- the reaction Hf(NH)I2* + H* → Hf(NH)I* + HI* on Hf/N-terminated HfN(100): harmonic transition-state theory on rev-vdW-DF2 (remark: this method missed its lab check on barriers; a lower minimum lies just before the saddle; the saddle is mainly another motion than the bond's breaking; a reactant or product has no intact minimum) log10(kf/s⁻¹) at 200 °C, per site at unit coverages -16.9, log10(kf/s⁻¹) at 300 °C, per site at unit coverages -11.5, log10(kf/s⁻¹) at 400 °C, per site at unit coverages -7.7